Within PBEsol on HSE06 geometries, a Ge dangling bond (backed by three Ge) (charge 0; spin moment 1 μB; at the interface; nearest its centre are Ge at 0.0 Å, Ge at 2.5 Å and Ge at 2.5 Å) in a stack of GeO2 on Ge(001) (model 2) (remark: atoms' shifts narrowly missed their lab check; one small model of the interface) is found to have an initial-state shift in the 2p binding energy of one germanium atom caused by the defect centered 0.0 Å away of -0.06 eV, an initial-state ΔBE(Ge 2p) due to the defect (single atom, lower ΔBE of 2 site types 2.5 Å from defect center) of -0.16 eV, a defect-induced ΔE_B(Ge 2p) (initial state, one atom 2.5 Å from the defect center, higher of 2 distinct values there) of 0.02 eV, an initial-state shift in the 2p binding energy of one germanium atom caused by the defect centered 2.6 Å away of -0.08 eV, an initial-state shift in the 1s binding energy of one oxygen atom caused by the defect centered 3.2 Å away of 0.06 eV and a mean initial-state O 1s core-level shift (CLS) in binding energy due to the defect for 2 atoms at 3.6 Å from its centre of -0.07 eV.
Within PBEsol on HSE06 geometries, a Si vacancy (charge 0; 8.9 Å into the Si0.75Ge0.25 from the interface; nearest its centre are Ge at 2.0 Å, Si at 2.0 Å and Si at 2.0 Å) in a stack of SiO2-capped Si0.75Ge0.25(001) pseudomorphically strained to silicon (remark: atoms' shifts narrowly missed their lab check; one small model of the interface; the alloy is an ordered stand-in) is found to have an initial-state shift in the 2p binding energy of one germanium atom caused by the defect centered 2.0 Å away of 0.22 eV, an initial-state ΔBE(Si 2p) due to the defect (single atom, lower ΔBE of 2 site types 2.0 Å from defect center) of 0.34 eV, a defect-induced ΔE_B(Si 2p) (initial state, one atom 2.0 Å from the defect center, higher of 2 distinct values there) of 0.54 eV, an initial-state shift in the 2p binding energy of one silicon atom caused by the defect centered 2.1 Å away of 0.27 eV, an initial-state shift in the 2p binding energy of one germanium atom caused by the defect centered 3.5 Å away of 0.09 eV and a defect-induced Ge 2p XPS binding energy shift in the initial-state approximation, averaged over the 2 atoms forming the lower-valued of 2 sets located 3.6 Å from the center of the defect of 0.02 eV.
Within PBEsol on HSE06 geometries, an O vacancy with added 2 F (charge 0; 0.2 Å into the Si0.75Ge0.25 from the Si0.75Ge0.25/SiO2 interface at the channel's upper face; nearest its centre are Si at 1.0 Å, F at 1.4 Å and O at 1.7 Å) in a stack of HfO2/SiO2 on strained Si0.75Ge0.25(001) with the in-plane lattice constant of Si (remark: atoms' shifts narrowly missed their lab check; one small model of the interface; the alloy is an ordered stand-in) is found to have an initial-state shift in the 2p binding energy of one germanium atom caused by the defect centered 3.7 Å away of 0.04 eV, an initial-state shift in the 1s binding energy of one oxygen atom caused by the defect centered 3.8 Å away of 0.21 eV, an initial-state shift in the 2p binding energy of one silicon atom caused by the defect centered 4.0 Å away of 0.10 eV, an initial-state shift in the 2p binding energy of one silicon atom caused by the defect centered 4.1 Å away of 0.09 eV, an initial-state shift in the 1s binding energy of one oxygen atom caused by the defect centered 4.3 Å away of 0.00 eV and an initial-state shift in the 2p binding energy of one silicon atom caused by the defect centered 4.3 Å away of -0.04 eV.
Within PBEsol on HSE06 geometries, a Ge vacancy (charge -2; 7.8 Å into the Si0.5Ge0.5 from the interface; nearest its centre are Si at 1.2 Å, Ge at 2.1 Å and Si at 2.1 Å) in a stack of pseudomorphic Si0.5Ge0.5 on Si(001) (remark: atoms' shifts narrowly missed their lab check; one small model of the interface) is found to have an initial-state shift in the 2p binding energy of one germanium atom caused by the defect centered 3.8 Å away of -0.37 eV, a defect-induced Si 2p XPS binding energy shift in the initial-state approximation, averaged over the 2 atoms forming the lower-valued of 2 sets located 3.8 Å from the center of the defect of -0.49 eV, a defect-induced ΔE_B(Si 2p) (initial state, one atom 3.8 Å from the defect center, higher of 2 distinct values there) of -0.28 eV, a mean initial-state Si 2p core-level shift (CLS) in binding energy due to the defect for 2 atoms at 3.9 Å from its centre of -0.48 eV, a mean initial-state Ge 2p core-level shift (CLS) in binding energy due to the defect for 2 atoms at 4.0 Å from its centre of -0.50 eV and an initial-state shift in the 2p binding energy of one germanium atom caused by the defect centered 4.4 Å away of -0.35 eV.